* orthorhombic Y$_{5}$Pt$_{2}$Au$_{2}$ (space group Cmce): DFT-r2SCAN formation energy per atom -1.0 eV per atom
* tetragonal Cu$_{2}$Au$_{6}$Al (space group P4$_{2}$/mnm): DFT-r2SCAN formation energy per atom -0.1 eV per atom
* Zn5Ga3 (space group Cmmm): DFT-r2SCAN formation energy per atom 0.1 eV per atom
* rhombohedral Sc$_{4}$CoPt$_{2}$ (space group R-3m): DFT-r2SCAN formation energy per atom -0.9 eV per atom
* trigonal CaCo$_{2}$P$_{2}$ (space group P-3m1): DFT-r2SCAN formation energy per atom -0.8 eV per atom
* tetragonal Dy$_{2}$Mn$_{3}$Si$_{5}$ (space group P4/mnc): DFT-r2SCAN formation energy per atom -0.6 eV per atom
* cubic K$_{2}$InPuO$_{6}$ (space group Fm-3m): r2SCAN+U formation energy per atom -2.2 eV per atom
* tetragonal YMnGa$_{6}$ (space group P4/mmm): DFT-r2SCAN formation energy per atom -0.3 eV per atom
* cubic Fe$_{2}$PtGa (space group F-43m): DFT-r2SCAN formation energy per atom -0.3 eV per atom
* orthorhombic SrNiF$_{4}$ (space group Cmcm): r2SCAN+U formation energy per atom -3.2 eV per atom
* MgPtZn4 (space group P6/mmm): DFT-r2SCAN formation energy per atom -0.3 eV per atom
* monoclinic Rb$_{2}$TlFeF$_{6}$ (space group P2$_{1}$/c): r2SCAN+U formation energy per atom -2.7 eV per atom